Calculated properties

Q: What does HSE06 give for Cd at the Si position (CdSi) in zinc-blende SiGe (ordered alloy, spin-1 center in the 0 charge state, nearly C_3v symmetric) (remark: the ground state is unsure; probably depends on the cell's size)?
A: The total spin population on the Cd atoms is 0.20 electrons, the total spin population on the Ge atoms is 1.24 electrons and the total spin population on the Si atoms is 0.56 electrons.